Calculated properties

Calculations on a Ga vacancy with added 3 H near the interface of SiO2 on the polar faces of GaN (in the GaN, 3.3 Å away from interface 1 with SiO2, gallium face (0001)) with HISS (remark: one site in one model; the same calculation in HSE06 missed its lab check) yield an ε(+1/0) − E_VBM, GaN of 0.75 eV.

Calculations on an O atom (bonded to 4 In; 3.64 Å from the defect) at interstitial H (charge -1; as a hydroxyl; nearest metals In at 2.6 Å, In at 2.6 Å, Ga at 2.8 Å, Ga at 2.9 Å and In at 2.9 Å) in amorphous ternary oxide containing indium and gallium in a mole ratio of 2 to 1 with DFT (r2SCAN) (remark: such values missed their lab check; a learned potential made the glass; it may ionize in a larger cell; metals trap two of the electrons, and in HSE06 such forms are almost never as stable as charge +1; includes a lasting rearrangement of the glass) yield a nuclear quadrupole coupling constant C_Q of ¹⁷O of -1.68 MHz and a η_Q of 0.61.

With rev-vdW-DF2, we obtain for Al(CH3)3 adsorbed on the Rh(111) surface with 1.3 preadsorbed acetylacetonate ligands per nm² (1.57 nm² cell, acac: acetylacetonate) (remark: this method missed its lab check on clean surfaces; the clean surface's cell may differ in width) an adsorption energy relative to that on the clean surface (positive = destabilized) of 0.06 eV.

Calculations on an As–Zn defect pair (As_Ga–Zn_Ga) in AsGa (most stable configuration of each charge state) with hybrid DFT (HSE06) yield a lowest principal value of the elastic dipole tensor for q = -1, E_F = E_VBM (positive = expansive) of 1.8 eV, an intermediate principal value of the elastic dipole tensor (positive = expansive) for charge state -1, Fermi level at the VBM of 5.7 eV and a maximum eigenvalue of the elastic dipole tensor P_ij for q = -1 and E_F = E_VBM (positive = expansive) of 6.2 eV.

Calculations on perovskite RbNbO3 (stress-free, space group Amm2, pseudocubic axes a ≤ b ≤ c) with DFT (PBEsol) (remark: not checked against measurements; the perovskite cell is probably only metastable; one mode may be slightly unstable) yield a mean bridging-anion bond angle between neighbouring octahedra of 170.5 degrees and a largest absolute difference between a cell angle and 90° of 0.3 degrees.

Calculations on the etch step (*Ge)2(*GeF)GeF + MeOH(g) → (*Ge)2(*GeF)Ge(OCH3) + HF(g) (MeOH replacing F) on Ge(100)-(2×1), with one F on each dimer atom (1.28 nm² cell) with r2SCAN+rVV10 yield a Ge-O distance at the transition state (a bond that the reaction forms) of 1.94 Å, a F-H distance at the transition state (a bond that the reaction forms) of 1.51 Å, a scissile O–H bond length in the transition structure of 1.03 angstrom and a scissile Ge–F bond length in the transition structure of 2.25 angstrom.

Calculations on the reaction La(dmae)* + Cl* + Hdmae(g) → La(dmae)2* + HCl(g) (dmae = 2-dimethylaminoethoxide) at a top La atom (originally bonded to 8 Cl) on LaCl3(10-10) facet (surface unit cell of 1.96 nm²) with HSE06-D3(BJ)//r2SCAN+rVV10 (remark: not checked against measurements) yield a ΔE_rxn for the ligand-uptake step of 0.04 eV.

Calculations on Be on B's site next to C on B's site in h-BN (space group P63/mmc) (at the measured lattice, charge -1, spin 1/2, about Cs symmetry, nucleus: C with 3 N at 1.36 to 1.42 Å, part of the defect and with the most spin) with hybrid DFT (HSE06) yield a ¹³C isotropic hyperfine parameter a_iso of 75.1 MHz, an axial component b of the carbon-13 hyperfine tensor (A∥ = a + 2b) of 63.1 MHz, a net unpaired spin inside the atomic Voronoi polyhedron of 0.506 electrons, a spin-up minus spin-down s occupation in the atom's PAW sphere of 0.022 electrons and an integrated p spin density inside the atomic PAW sphere of 0.325 electrons.

Calculations on an Al–La defect pair (Al_Zr–La_Zr) in ordered Hf0.5Zr0.5O2 (space group Pc) (polar orthorhombic polymorph, (001) planes occupied alternately by hafnium and zirconium, defect with net charge -1, electron spin 1/2 and symmetry close to C1) with r2SCAN on HSE06 geometries (remark: this charge is never the stable one) yield a N↑ − N↓ summed over all Al atoms of -0.01 electrons, a N↑ − N↓ summed over all Hf atoms of -0.01 electrons, a N↑ − N↓ summed over all La atoms of 0.02 electrons, a N↑ − N↓ summed over all O atoms of 1.00 electrons and a N↑ − N↓ summed over all Zr atoms of -0.01 electrons.

With DFT-LDA, we obtain for a (101) superlattice of rutile TiO2 and ZrO2 (1 and 3 cation planes in turn, stress-free, space group Pc, the ideal rutile cell's axes) (remark: not checked against measurements) a cell length a of 4.742 angstrom, a lattice parameter b of 4.764 angstrom, a unit-cell edge length c of 3.155 angstrom, a volume per formula unit of 35.63 Å3 and a largest absolute difference between a cell angle and 90° of 0.2 degrees.

Calculations on a F–Ti defect pair (F_O–Ti_Hf) in zircon-type HfO4Si (charge -1, spin 1, about Cs symmetry, nucleus: Hf with 8 O at 2.10 to 2.31 Å, 3.55 Å from the atom with the most spin) with hybrid DFT (HSE06) (remark: hardly checked against measurements for such a metal; the isotropic part lacks core polarization) yield a smallest-magnitude principal value of the ¹⁷⁷Hf hyperfine tensor of 5.94 MHz, an intermediate-magnitude principal value of the ¹⁷⁷Hf hyperfine tensor of 6.26 MHz and a ¹⁷⁷Hf HFC principal value A_ii (greatest in magnitude) of 6.56 MHz.

Calculations on interstitial O near the interface of HfO2 on GaN(0001) (3.3 Å into the GaN from interface 1, the Ga face, (0001), of GaN against HfO2, bonded to 4 Ga at charge +2, bonded to 2 Ga + 1 N at charge 0) with hybrid DFT (HSE06) (remark: one site in one model; includes a wider rearrangement of the stack; the defect moves or rebonds away from this site; this method missed its lab check; includes rebonding) yield a vertical trap level above E_V of GaN, charge state +2 → +1 of 2.45 eV, an E(q = +1, geometry of q = +2) − E(q = +1, relaxed geometry) of 1.04 eV, a vertical trap level above E_V of GaN, charge state +1 → +2 of 0.27 eV, an E(q = +2, geometry of q = +1) − E(q = +2, relaxed geometry) of 1.14 eV and an offset ΔQ of the potential energy minima in the configuration coordinate diagram, +2/+1 of 3.5 amu^½ Å.